First-principles data

Calculations on the gas-phase reaction SiCl3(OtBu) → SiCl2(OtBu) + Cl with a collision-limit estimate on r2SCAN-D4//PBE0-D3(BJ) (remark: not checked against measurements) yield a maximum possible log10 k∞ at 200 °C, k∞ in s⁻¹ of -32.7, a maximum possible log10 k∞ at 300 °C, k∞ in s⁻¹ of -24.0 and a maximum possible log10 k∞ at 400 °C, k∞ in s⁻¹ of -17.8.

With a collision-limit estimate on CCSD(T)//PBE0-D3(BJ), we obtain for the gas-phase reaction Ti(NMe2)3(dmp) → Ti(NMe2)3 + dmp (dmp: 3-dimethylaminopropyl) (remark: not checked against measurements) a maximum possible log10 k∞ at 200 °C, k∞ in s⁻¹ of -10.6, a maximum possible log10 k∞ at 300 °C, k∞ in s⁻¹ of -4.9 and a maximum possible log10 k∞ at 400 °C, k∞ in s⁻¹ of -1.0.